When Ru on Ga's site in Ga3AlP4 (P-43m) (an ordered alloy) is calculated with HSE06 (remark: a charge may not be stable), the lowest stable charge is -2 e. When interstitial Pd in YAG (Y3Al5O12) (Ia-3d) is calculated with r2SCAN with HSE06 band edges (remark: a lower state may be missing; a further charge may be stable), the lowest stable charge is 0.00 e. We ran HSE06 on an As atom occupying an In lattice site (As_{In}) in tetragonal ordered In₀.₅Al₀.₅P (P-4m2) (remark: a charge may not be stable) and found that its lowest stable charge is -2 e. When a Co atom occupying an Al lattice site (Co_{Al}) in cubic ordered In₀.₂₅Al₀.₇₅As (P-43m) (atomically ordered alloy) is calculated with r2SCAN with HSE06 band edges (remark: a charge may not be stable; this method missed its lab check), the lowest stable charge is -2 e. When interstitial Ru (Ruᵢ) in rhombohedral BaTiO₃ (R3m) is calculated with r2SCAN with HSE06 band edges (remark: a lower state may be missing; a further charge may be stable), the lowest stable charge is 0.00 e.